Simulation summary

* a shorted capacitor of polar (Pca21) Hf0.5Zr0.5O2 (111) between Pt(111) electrodes, 6 cation planes thick, ordered alloy, fcc Pt strained to fit the film, abrupt single-domain model, polarization counted from cubic fluorite, with Si in place of all the outermost cations at its top interface, polarized away from the top interface, at the interface that the polarization points away from: r2SCAN+rVV10 (remark: not checked against measurements; an electrode reconstructed; the film became distorted at an interface; the film reconstructed here) number of contacts from film O to electrode Pt, normalized by interface area 4.4 per nm², shortest contact distance between film O and electrode Pt atoms 2.05 angstrom, avg. contact length, film O to electrode Pt 2.20 angstrom, number of contacts from film Si to electrode Pt, normalized by interface area 2.2 per nm², shortest contact distance between film Si and electrode Pt atoms 2.30 angstrom, avg. contact length, film Si to electrode Pt 2.30 angstrom